Hf2TiSe4S2 [C2/m]
functional: r²SCAN+D3(BJ)
remark: doubtful: the cell and its end members may not have kept one structure
energy of mixing from Hf2TiS6 and Hf2TiSe6 in the C2/m structure: -4.099 meV/atom

Hf2TiSe5S [Cm]
functional: r²SCAN
remark: doubtful: it includes the strain energy of another functional's geometry
energy of mixing from Hf2TiS6 and Hf2TiSe6 in the C2/m structure: 5.716 meV/atom